Simulation summary

According to GGA-PBEsol, a Ta2Mn3Si(10-10) slab [P63/mmc] (4.2-Å-thick slab) has an electron work function of 4.41 eV.
According to DFT-LDA, a TaNiCu(11-20) slab [P-6m2] (10.3-Å-thick slab) has an electron work function of 5.07 eV.
At the r2SCAN-L level, an Y3AuZn2(110) slab [P4/mmm] (10.0-Å-thick slab) shows an electron work function of 3.46 eV.
According to HSE06 hybrid DFT, a (100)-oriented slab of Mg2LaZn2 (around 9 Å in thickness, indices relative to the ordered structure's axes, outermost La exchanged for Y) has an electron work function of 3.48 eV.
At the r2SCAN meta-GGA level, a Pd8Cu(110) slab [I4/mmm] (11.5-Å-thick slab) shows an electron work function of 5.07 eV.
At the r2SCAN+rVV10 level, the (100) surface of Sc4RuCo [I422] (12.5 Å film) shows an electron work function of 2.76 eV.
At the r2SCAN meta-GGA level, a (101) film of YNi2Cu4 (about 8 Å thick (on the ordered crystal's own axes), with Pd for the outermost Cu) shows an electron work function of 4.73 eV.
At the HISS level, the (010) surface of Ta6W5Mo [Immm] (20.4 Å film) shows an electron work function of 5.09 eV.